Calculated properties

Q: What does r2SCAN ΔSCF give for an O atom (neighbours Zn at 1.95 Å (which has 4 O), Zn at 2.04 Å (4 O), In at 2.13 Å (6 O), In at 2.32 Å (6 O)) in amorphous mixed oxide of indium, gallium and zinc in the atomic proportions 4:2:3 (defect-free quenched configuration #5) (remark: not checked against measurements; a learned potential made the glass)?
A: The oxygen 1s core-level binding energy minus its mean value in the film without defects is -0.24 eV.

Q: What does HSE06 ΔSCF on r2SCAN+rVV10 geometries give for an O atom (in C3H7O2Si; bonded to C and Si) of the adsorbed product of the step O-SiMe2(NMe2)* + HCOOH → O-SiMe2(O2CH)* + HNMe2 (earlier: SiMe2(NMe2)2 binds at O-H and loses NMe2 as HNMe2) on α-cristobalite SiO2(101) with 4.9 single silanols per nm² (coverage 0.61 per nm²) (remark: not checked against measurements; the product may have lower forms)?
A: The O 1s binding energy minus that of O bonded to C in gaseous HCOOH is 0.66 eV.

Task: estimate the HSE06 ΔSCF on r2SCAN geometries result for the Sn<sub>Ga</sub>-V<sub>Zn</sub> associate in InGaZnO<sub>4</sub> [P2/m, No. 10] (Ga and Zn ordered in rows, charge -1, atom: O with 1 Ga at 1.85 Å, 1 Zn at 1.95 Å and 1 Sn at 2.04 Å, 2.0 Å from the defect) (remark: such values missed their lab check).
Answer: O 1s BE shift referenced to the same crystallographic site in the pristine host -0.36 eV and O 1s BE shift referenced to the mean over O sites in the pristine host -0.30 eV

Task: estimate the PBEsol ΔSCF on r2SCAN geometries result for the C<sub>i</sub>-O<sub>i</sub> associate in diamond cubic Si [Fd-3m, No. 227] (charge 0, atom: O with 3 Si at 1.75 to 1.86 Å, part of the defect) (remark: such values missed their lab check; one k-point can split like atoms by about 0.3 eV).
Answer: O 1s core-level shift with respect to the oxygen interstitial in the 0 charge state 1.40 eV

Task: estimate the HSE06 ΔSCF result for an O atom (bonded to 2 Si at 1.62 Å with an angle of 130°; 2.8 Å from the defect's centre; 2.4 Å into the amorphous SiO2 from the interface) at an O vacancy (charge 0; 3.8 Å into the amorphous SiO2 from the interface) in a stack of SiO2 on Si(111) (remark: atoms' shifts narrowly missed their lab check; one small model of the interface).
Answer: O 1s core-level shift with respect to the mean binding energy in the interior of a-SiO<sub>2</sub> without the defect -0.23 eV

Q: What does LAK ΔSCF on r2SCAN geometries give for an O atom (bonded to 4 Hf at 2.09 to 2.26 Å; 3.6 Å into the amorphous HfO2 from the electrode's outer plane) in a stack of amorphous HfO<sub>2</sub> sandwiched between W(110) electrodes with 6.2 additional O atoms/nm² (remark: atoms' shifts narrowly missed their lab check; one small model of the interface; the stack has a lower, rebuilt form; the shift's zero is unsure by a few tenths of an eV)?
A: The O 1s CLS vs. mean BE in a-HfO<sub>2</sub> at 3–5.5 Å from the metal is -0.07 eV.

Q: What does LAK ΔSCF on r2SCAN geometries give for an O atom (neighbours Ga at 1.84 Å (which has 4 O), Zn at 1.92 Å (4 O), Zn at 2.10 Å (4 O), Zn at 2.21 Å (4 O); 2.52 Å from the defect) at interstitial H (charge -1; as H on metal; nearest metals Zn at 1.7 Å, Zn at 1.8 Å, Ga at 2.5 Å, Zn at 3.1 Å and Ga at 3.3 Å) in amorphous gallium-zinc oxide (1:1 Ga:Zn) (remark: not checked against measurements; a learned potential made the glass; usually not the lowest form at this charge; without the cell's charged background, about 0.2 eV higher per unit of positive charge)?
A: The oxygen 1s core-level binding energy minus its mean value in the film without defects is -0.55 eV.

Q: What does RPBE ΔSCF on r2SCAN+rVV10 geometries give for an O atom (bonded to C, and to 2 Ru of the surface) of intact adsorbed HCHO on bare Ru(0001) surface (coverage 0.99 × 10¹⁴ cm⁻²) (remark: not checked against measurements)?
A: The ΔBE(O 1s) vs. O bonded to C in HCHO(g) (adsorbate-free surface work function Φ added) is -3.94 eV.

Q: What does r2SCAN ΔSCF on r2SCAN+rVV10 geometries give for an O atom (bonded to C, and to Ti of the surface; O-C 1.23 Å, O-surface Ti 2.13 Å) of intact adsorbed tricarbonyl(1,3-cyclohexadiene)ruthenium on pristine TiN (100) facet (coverage 0.86 × 10¹⁴ cm⁻²) (remark: not checked against measurements)?
A: The core-level O 1s binding-energy shift (relative to O bonded to C in gaseous Ru(chd)(CO)3, after adding the adsorbate-free surface's work function) is -4.51 eV, the initial-state part of the O 1s shift (relative to O bonded to C in gaseous Ru(chd)(CO)3, after adding the adsorbate-free surface's work function) is -1.94 eV and the final-state (screening) part of the O 1s shift (relative to O bonded to C in gaseous Ru(chd)(CO)3, after adding the adsorbate-free surface's work function) is -2.57 eV.

Q: What does PBEsol ΔSCF on r2SCAN+rVV10 geometries give for an O atom (in ClMoO2; bonded to Mo) of the adsorbed product of the step N-H* + MoO2Cl2 → N-MoO2Cl* + HCl on aminated monoclinic HfO2(001), with 3.8 bridging NH2 and 3.8 bridging OH per nm² (coverage 0.95 per nm²) (remark: not checked against measurements; the surface is metastable, as it has a lower form; the product may have lower forms)?
A: The O 1s binding energy minus that of O bonded to Mo in gaseous MoO<sub>2</sub>Cl<sub>2</sub> is -3.28 eV.

Q: What does r2SCAN ΔSCF give for an O atom (neighbours Ga at 1.81 Å (which has 4 O), In at 2.01 Å (4 O), Zn at 2.02 Å (4 O); 1.88 Å from the defect) at an O vacancy (charge +2; the missing O was bonded to 2 In, 1 Ga and 1 Zn; nearest metals Ga at 2.1 Å, Zn at 2.4 Å, In at 2.4 Å, In at 2.6 Å and Ga at 3.2 Å) in amorphous In-Ga-Zn oxide (In:Ga:Zn = 2:1:2) (remark: not checked against measurements; a learned potential made the glass; without the cell's charged background, about 0.2 eV higher per unit of positive charge)?
A: The oxygen 1s core-level binding energy minus its mean value in the film without defects is 0.86 eV.

Task: estimate the RPBE ΔSCF on r2SCAN+rVV10 geometries result for an O atom (bonded to S, and to Ir of the surface; one of 2 alike) of intact adsorbed SO2 on Ir(111), with a quarter layer of O in fcc hollows (2×2) (coverage 0.98 per nm²) (remark: not checked against measurements; a bond of the surface opens).
Answer: ΔBE(O 1s) vs. O bonded to S in SO<sub>2</sub>(g) (adsorbate-free surface work function Φ added) -3.80 eV

Task: estimate the LAK ΔSCF on r2SCAN geometries result for an O atom (neighbours Zn at 1.90 Å (which has 4 O), Zn at 1.95 Å (3 O), Zn at 2.03 Å (5 O), Zn at 2.06 Å (5 O); 3.19 Å from the defect) at an O vacancy holding one H (charge -1; as H on metal; the missing O was bonded to 1 In and 3 Zn; nearest metals Zn at 1.9 Å, Zn at 2.0 Å, Zn at 2.1 Å, In at 2.1 Å and Zn at 3.0 Å) in amorphous In-Zn oxide (In:Zn = 1:3) (remark: not checked against measurements; a learned potential made the glass; it may ionize in a larger cell; metals trap two of the electrons, and in HSE06 such forms are almost never as stable as charge +1; without the cell's charged background, about 0.2 eV higher per unit of positive charge).
Answer: oxygen 1s core-level binding energy minus its mean value in the film without defects -0.98 eV

Q: What does PBEsol ΔSCF on HSE06 geometries give for an O atom (bonded to 1 Si at 1.67 Å, 1 Hf at 2.01 Å and 1 Zr at 2.36 Å; at the SiO2/Hf0.5Zr0.5O2 interface nearest the channel's upper face) in a stack of Hf<sub>0.5</sub>Zr<sub>0.5</sub>O<sub>2</sub>/SiO<sub>2</sub>/Si(001) (remark: atoms' shifts narrowly missed their lab check; one small model of the interface; a final state kept from drawing electrons into an empty level)?
A: The shift in oxygen 1s binding energy from the average for atoms inside the amorphous SiO<sub>2</sub> layer atop the channel is -0.36 eV, the initial-state (IS) core-level shift ΔE<sub>IS</sub> of O 1s, with the mean binding energy inside the amorphous SiO<sub>2</sub> on the channel's top face taken as zero is 0.37 eV and the screening term in ΔE<sub>B</sub>(O 1s), with zero at the interior mean of the a-SiO<sub>2</sub> film on the top surface of the channel is -0.73 eV.

Task: estimate the HSE06 ΔSCF on r2SCAN geometries result for the Si<sub>Al</sub>-V<sub>O</sub> associate in alpha-Al<sub>2</sub>O<sub>3</sub> [R-3c, No. 167] (charge +1, atom: O with 1 Si at 1.80 Å and 3 Al at 1.89 to 2.06 Å, 1.8 Å from the defect) (remark: such values missed their lab check).
Answer: O 1s core-level binding energy shift from the defect-free crystal 0.55 eV

Q: What does HSE06 ΔSCF on r2SCAN geometries give for an O atom (neighbours Zn at 1.86 Å (which has 4 O), In at 2.09 Å (5 O), In at 2.11 Å (6 O); 3.68 Å from the defect) at interstitial H (charge -1; as H on metal; nearest metals In at 1.8 Å, Ga at 2.4 Å, In at 2.6 Å, In at 3.2 Å and Zn at 3.4 Å) in amorphous mixed oxide of indium, gallium and zinc in the atomic proportions 2:1:1 (remark: not checked against measurements; a learned potential made the glass; usually not the lowest form at this charge; includes a lasting rearrangement of the glass; without the cell's charged background, about 0.2 eV higher per unit of positive charge)?
A: The oxygen 1s core-level binding energy minus its mean value in the film without defects is -0.56 eV.